According to PET-MAD-S 1.6 (machine-learned potential), Mn2FeNi (P4/mmm, no. 123) (biaxially strained by +1% in the (100) plane) has a volume of 10.4 Å³ per atom. According to GGA-PBEsol, ordered Hf0.5Ti0.5O2 (C2/m, no. 12) (biaxially strained by -1.2% in the (001) plane) has a volume of 12.4 Å³ per atom. At the GGA-PBE level, ordered Hf0.5Zr0.5O2 (P2_1, no. 4) shows a volume of 11.9 Å³ per atom. At the r2SCAN meta-GGA level, ordered Sc0.75Ga0.25N (P4/mmm, no. 123) shows a volume of 11.0 Å³ per atom.